Computed values

## one tin atom on an unsupported 1T-HfS2 monolayer with two sulfur vacancies, one on each side, at the closest possible distance, at the top of the penetration barrier
r²SCAN+rVV10 results
remark: the spin state depends on the k-mesh
atomic moment of tin by Hirshfeld analysis: 0.00 Bohr magnetons
total spin moment of the cell: 2 Bohr magnetons